Calculated properties

- zinc blende GaAs, Ag on the Ga site, charge -1, spin 1/2, about C1 symmetry, nucleus: Ag with 4 As at 2.51 to 2.55 Å, part of the defect, 2.55 Å from the atom with the most spin: PBEsol on HSE06 geometries (remark: sensitive to the k-mesh) spin density integrated over the atom's Voronoi cell 0.111 electrons
- a-InGaZnO<sub>4</sub> with OH coverage of 6.9 nm⁻², N atom (bonded to 2 C and Zr; accepting an H bond from O) of intact adsorbed ZrCp(NMe2)3, 0.86 nm⁻² coverage: PBEsol ΔSCF on r2SCAN+rVV10 geometries (remark: not checked against measurements; one small patch, and a learned potential made the glass; the surface is metastable, as it has a lower form; at best metastable, as a reacted form is lower) ΔBE N 1s vs. isolated ZrCp(NMe2)3 molecule (N bonded to 2 C and Zr, 3-atom average) -0.26 eV
- one H captured at an O vacancy in the amorphous phase of In<sub>2</sub>O<sub>3</sub> (cells of 150 atoms), site-averaged value: HSE06 (relaxed in HSE06) + transition-state theory with r2SCAN prefactors (remark: a learned potential made the glass; not checked against measurements; only 5 of 12 sites gave a value; in r2SCAN it would probably ionise first at some sites) log10 of the hop rate (s⁻¹) for the lowest-barrier jump of metal-bound H to form a hydroxyl, charge state +1, 100 °C 0.0, log10 of the hop rate (s⁻¹) for the lowest-barrier jump of metal-bound H to form a hydroxyl, charge state +1, 250 °C 3.8, log10 of the hop rate (s⁻¹) for the lowest-barrier jump of metal-bound H to form a hydroxyl, charge state +1, 400 °C 6.0
- the reaction CNH* → NH* + C* on Al/Co-terminated CoAl(110): rev-vdW-DF2 (remark: not checked against measurements) surface reaction energy ΔE, each adsorbate in its own cell -0.39 eV
- AlN(000-1) under H coverage, reaction InCH3(g) + H* → InH(CH3)* (insertion in a surface bond) at a surface N atom, 3/4 of top-layer atoms capped by H, 1.00 nm² supercell: RPBE//r2SCAN+rVV10 (remark: not checked against measurements) E<sub>act</sub> (adsorbed reactants → TS) 1.50 eV, E<sub>TS</sub> relative to the separated reactants 1.13 eV, reverse barrier height 1.13 eV
- gaseous sulfur hexafluoride (SF6), S atom (bonded to 6 F), isolated molecule: CCSD(T) with a fixed core hole on r2SCAN+rVV10 geometries S 2p3/2 binding energy shift relative to S bonded to 2 H in gas-phase H<sub>2</sub>S 9.98 eV
- amorphous Ga-Zn oxide (Ga:Zn = 5:1), O atom (bonded to 3 Ga; to 2 Ga without the defect; 3.70 Å from the defect) at interstitial H (charge -1; as H on metal; nearest metals Ga at 1.7 Å, Ga at 1.9 Å, Ga at 2.7 Å, Ga at 3.3 Å and Ga at 3.4 Å): LAK on r2SCAN geometries (remark: such values missed their lab check; a learned potential made the glass; usually not the lowest form at this charge) ¹⁷O quadrupole coupling constant (C_Q) 5.99 MHz
- amorphous GeS2, one CO molecule, at one cell's bottleneck, centred 2.85 Å from the nearest atom of the undisturbed glass, closest contact C to S 3.21 Å, at the transition state: r2SCAN+rVV10 (remark: a learned potential made the glass; the barrier is only a lower bound for its path) atoms-in-molecules (AIM) net molecular charge -0.04 e, bond length of the molecule 1.137 Å, displacement of the most displaced atom of the amorphous host 1.68 Å, distortion energy of the glass matrix 0.94 eV
- the gas-phase protolysis HfCl4 + (CH3)2NNH2 → Hf(CH3N(CH3)NH)Cl3 + HCl: ωB97X-D3(BJ) length of the reacting Hf–Cl bond in the first reactant 2.31 Å, MBO of the reacting Hf–Cl bond in reactant 1 1.17, Hirshfeld charge of Hf in the first reactant 0.66 e, reacting H-N bond distance in reactant 2 1.01 Å, MBO(H–N) for the reacting bond in the second reactant 0.99
- a Si dangling bond (backed by two O and one Si) with added S near the interface of SiO2 on Si0.75Ge0.25(110) strained to Si, 1.4 Å into the amorphous SiO2 from interface 1: r2SCAN meta-GGA (remark: one site in one model; the site was built around H, so may be tight; a lower structure may be missing; the passivant also bonds to other atoms; not checked against measurements) passivation reaction energy (negative if exothermic) exchanging atoms with orthorhombic S8 (Fermi level at mid-gap of Si0.75Ge0.25) -1.32 eV, passivation reaction energy (negative if exothermic) from H2S, releasing H2 (Fermi level at mid-gap of Si0.75Ge0.25) -1.04 eV
- Si (P6<sub>3</sub>/mmc, No. 194), hexagonal-diamond structure, in tension along [10-10], other stresses relaxed: RPBE (remark: not checked against measurements) engineering tensile strain at peak stress 22.5 %
- SiMe3(NMe2) adsorbed on bare WC(0001), ending in W, intact molecule, surface coverage 1.14 nm^-2: r2SCAN+rVV10 (remark: at best metastable, as a reacted form is lower in r2SCAN+rVV10) net QTAIM charge of the adsorbate -0.11 e, ΔΦ -1.64 eV